## O dangling bond (backed by one Si) near the interface of SiO₂ on pseudomorphically strained Si₀.₅Ge₀.₅(001) lattice-matched to Si, 5.3 Å into the amorphous SiO2 from interface 1, total charge 0, reaction: O-H + H′2 → O-H′ + HH′
RPBE results
remark: one path at one site in one model; the products have a lower arrangement; the same calculation in HSE06 missed its lab check
energy of the final state relative to the neutral passivated site alone and H2 in the gas: 0.20 eV

## N-Si2 dangling bond near the polar Al₀.₂₅Ga₀.₇₅N/Si₃N₄ interfaces, 2.4 Å into the amorphous Si3N4 from interface 2, the N face, (000-1), of Al0.25Ga0.75N against Si3N4, total charge 0, reaction: N-H + H′2 → N-H′ + HH′
RPBE results
remark: one path at one site in one model; an end point may not be fully relaxed; the path dips below its end; not checked against measurements
energy of the final state relative to the neutral passivated site alone and H2 in the gas: 0.78 eV